Computed values

Task: estimate the r²SCAN result for HfCu8In3 in R3m.
Answer: unscreened Drude ħω_p 3.55 eV, energy of the lowest plasmon mode 13.23 eV, negative of the ratio of the real to the imaginary part of the permittivity at 633 nm 0.59, solar absorptivity of the opaque material 32 %, light transmittance τ_v of a 10 nm layer 19 % and width of the hyperbolic region 0.00 eV

Q: What does r²SCAN give for HfMn4Al in F-43m, no. 216?
A: The unscreened Drude ħω_p is 2.04 eV, the energy of the lowest plasmon mode is 17.63 eV, the negative of the ratio of the real to the imaginary part of the permittivity at 633 nm is 0.27, the solar absorptivity of the opaque material is 38 %, the light transmittance τ_v of a 10 nm layer is 19 % and the average interband ε₂ between 800 and 2500 nm is 54.